Simulation summary

Within DFT (PBEsol), monoclinic Sn4S5SeTe2 [Cm] is found to have a V/N of 25.7 Å3/atom. tetragonal PdCoFe2 [P4/mmm] (-1.5% biaxial strain in the (001) plane) was studied in DFT (PBEsol), where its strain perpendicular to the (001) plane equals 2.001 %. monoclinic CuAgZr4 [C2/m] (+1.5% biaxial strain in the (010) plane) was studied in DFT-LDA, where its density of states N(E) averaged over approximately E_F ± 0.2 eV equals 0.714 states/eV per atom. Within SevenNet-0 (machine-learned potential), Mo3TaCo12 [R-3m] is found to have a V/N of 11.8 Å3/atom.